DFT results

Task: estimate the PBEsol result for calcium at the cobalt position in delafossite PdCoO2 (R-3m) (1 in 7).
Answer: substitution energy E_sub -2.0 eV